First-principles data

[DFT-r2SCAN] amorphous In-Ga oxide (In:Ga = 2:1), interstitial H (charge -1) (remark: not checked against measurements; a learned potential made the glass; with the core hole its sign may differ; some sites aren't minima in HSE06; some sites include a lasting rearrangement of the glass; most sites probably have a lower form): scatter (1σ) of the initial-state O 1s binding-energy shift (among 32 sites, each averaged over the O within 4 Å of the defect, relative to the same atoms without it) = 0.10 eV